Calculated properties

According to MS1, Sc at the Ta position in Ba2LaO6Ta in C2/m, #12 (1 of 4 replaced) (remark: doubtful: it includes the strain energy of another functional's geometry) has a substitution energy of 3.98 eV. At the HSE level, vanadium at the Mo position (11-fold site) in Al8Mo3 in C2/m, #12 (1 of 9 replaced) shows a substitution energy of 0.74 eV. According to HSE, Cd substituting for Hg in MgHgSi2P4 in I-4 (1 in 5) (remark: doubtful: it includes the strain energy of another functional's geometry) has a substitution energy of -0.54 eV. At the SevenNet-0 (machine-learned potential) level, Cu substituting for Si in Co2HfSi2 in I4/mmm (1 in 10) shows a substitution energy of 2.12 eV.